Computed values

When the Ga adatom defect in free-standing monolayer MoTe2 (2H phase) is calculated with DFT-HSE06 (remark: such sites, shapes and spins missed their lab check), the Bader charge of the Ga atom (charge 0) is 0.51 e, the distance from the Ga atom to its nearest neighbour, Te (charge -1) is 2.89 Å, the height of the Ga atom above the sheet's outer atomic plane (charge -1) is 1.93 Å and the Bader charge of the Ga atom (charge -1) is 0.45 e.